BiCdO2Br in Amm2 by r2SCAN+rVV10 => formation energy -1.3 eV/atom